Computed values

## Be4GeAs4 in P-43m, (111) surface
r2SCAN results
surface energy: 0.57 J/m²

## tetragonal Bi₂Mg₅Te₂ in P-4m2
HSE06 results
calculated least direct gap: 1.60 eV
calculated band gap with spin-orbit coupling: 1.06 eV

## orthorhombic K₂N₂O₅ in Pmn2₁
derived from HSE06, and from the study of self-trapping (r2SCAN, with the carrier's self-interaction removed), with any spin-orbit correction results
calculated band gap, with any spin-orbit shift, less the depth of the self-trapped hole's level: 1.14 eV

## OsBeSi in I4mm
r2SCAN results
net magnetic moment: 0.00 μB per atom

## monoclinic Al₂Hg₂Te₅ in C2
r2SCAN+rVV10 results
formation energy: -0.39 eV per atom

## rhombohedral Ta₁₁Li₉N₁₆ in R-3m
r2SCAN results
volume: 9.6 Å³ per atom

## Ni23OsSi8 in P4/mmm
r2SCAN results
remark: the magnetic order is undecided
net magnetic moment: 0.10 μB per atom

## Rh6GeAs3 in P-6m2
PBEsol results
density: 9.44 g/cm³
energy above competing phases: 51 meV/atom
states at Fermi level: 0.39 per eV per atom

## Ba4TcO6 in I4/mmm
HSE06 results
calculated band gap: 2.73 eV

## rhombohedral Ti₂ScB₆ in R-3m
r2SCAN results
density: 4.22 g/cm³
energy above competing phases: 11 meV/atom
cohesive energy: 6.65 eV/atom
states at Fermi level: 0.21 per eV per atom

## monoclinic WBiSbO₆ in C2
r2SCAN results
formation energy: -1.82 eV per atom

## rhombohedral Fe₆Ca₂O₁₁ in R32
r2SCAN+U results
bulk modulus: 154 GPa

## monoclinic Ti₅Cu₂O₁₂ in P2₁/c, (100) facet
r2SCAN+U+rVV10 results
ionization potential: 5.97 eV

## trigonal Ga₇Co₈Ge₅ in P3m1
r2SCAN results
shear modulus: 72 GPa
Young's modulus: 185 GPa

## monoclinic WCuGdKO₆ in P2₁
r2SCAN results
formation energy: -2.39 eV per atom

## tetragonal BiSc₂As in P4/nmm
r2SCAN results
bulk modulus: 73 GPa

## hexagonal AlMnLaSrO₆ in P6₃/mmc
r2SCAN+rVV10 results
formation energy: -3.18 eV per atom

## orthorhombic Dy₂NCl₃ in Pbcn, (100) facet
r2SCAN+rVV10 results
surface energy: 0.53 J/m²

## monoclinic Cu₂NiSr₃ in C2/m, (100) facet, NSP calculation
r2SCAN results
work function: 2.27 eV

## tetragonal Ru₈Ba₇O₃₂ in P-4
r2SCAN results
remark: the magnetic order is undecided
magnetisation: 0.20 T
size of the spin polarisation at Fermi level: 100 %
lead of parallel spins over the best other order: -1 meV per magnetic atom

## orthorhombic Al₂CdSiP₄ in Cmc2₁
r2SCAN results
density: 3.16 g/cm³
energy above competing phases: 39 meV/atom
cohesive energy: 3.79 eV/atom

## trigonal YTbSb₂ in P-3m1, (01-12) facet
r2SCAN+rVV10 results
work function: 3.89 eV

## rhombohedral Ba₈AuTa₁₅O₈₈P₁₆ in R3
r2SCAN results
net magnetic moment: 0.00 μB per atom

## Cu2Cd2Zn5GeS10 in C2
r2SCAN+rVV10 results
volume: 19.9 Å³ per atom

## InOBr in Pmmn
HSE06 results
calculated least direct gap: 3.36 eV
calculated band gap with spin-orbit coupling: 3.08 eV

## AgScTe2 in P-3m1, neutral Ag vacancy, Ag-rich
r2SCAN+rVV10 results
formation energy: -0.11 eV

## HgI2-type zinc chloride
HSE06 results
calculated band gap: 5.40 eV

## orthorhombic AlNaCs₂As₂ in Ibam, (010) facet
band alignment in G0W0 (on r2SCAN's bands) results
ionisation energy by G0W0: 2.41 eV
electron affinity by G0W0 at the most stable face: -0.12 eV

## rhombohedral MoSc₆O₁₂ in R-3
r2SCAN results
calculated band gap: 2.81 eV

## monoclinic OsCoGe₂ in P2₁
r2SCAN results
net magnetic moment: 0.00 μB per atom

## KNaC2 in Pnma
r2SCAN results
formation energy: 0.10 eV per atom

## monoclinic AlZn₄Cd₁₁PTe₁₅ in Cm
HSE06 results
volume: 32.7 Å³ per atom